Calculated properties

When the (10-10) facet of CaScSe2 [R-3m, No. 166] (4.5 Å slab) is calculated with DFT (LDA), the work function φ is 3.31 eV.

When a freestanding sheet of Hf5S8Se2 [C2/m, No. 12] (number of layers: 1) is calculated with DFT (LDA), the electron affinity is 5.34 eV.

When Ag2CdGeTeS3 [P1, No. 1] is calculated with PET-OMat-S (machine-learned potential), the ΔEf is -0.30 eV per atom.

When NbV5W4 [P4/mmm, No. 123] is calculated with MACE-MPA-0 (machine-learned potential), the volume per atom is 14.9 Å³ per atom.